YLu2Au5 (space group Amm2) was studied in DFT (PBEsol) (remark: doubtful: the cell and its end members may not have kept one structure), where its formation energy referenced to the P-62m phases of Y3Au5 and Lu3Au5 equals 1.389 meV atom⁻¹.